Simulation summary

Compound, Symmetry, System, Functional, Remark, Result
wurtzite AlN doped with 25% La on the cation sites, -, "stress-free, Al36La12N48 SQS supercell, one configuration", r2SCAN+rVV10, not checked against measurements, a lattice parameter 3.312 Å; unit-cell edge c 5.281 Å
bixbyite In2O3, #206, "Cu(i) defect, defects of charge +1 at 1 × 10²⁰ cm⁻³, no scattering by free electrons or holes", HSE06 (partly with r2SCAN force constants) + T-matrix and Boltzmann transport, the same calculation in r2SCAN missed its lab check on dopants that give free carriers; the defect's scattering is probably a little low, average inverse relaxation time for phonon-defect scattering at 0.5 THz (force-constant change ΔK only) 0.35 ns⁻¹; average inverse relaxation time for phonon-defect scattering at 1 THz (force-constant change ΔK only) 8.0 ns⁻¹; average inverse relaxation time for phonon-defect scattering at 1.5 THz (force-constant change ΔK only) 77 ns⁻¹; average inverse relaxation time for phonon-defect scattering at 2 THz (force-constant change ΔK only) 200 ns⁻¹; average inverse relaxation time for phonon-defect scattering at 3 THz (force-constant change ΔK only) 99 ns⁻¹; average inverse relaxation time for phonon-defect scattering at 4 THz (force-constant change ΔK only) 72 ns⁻¹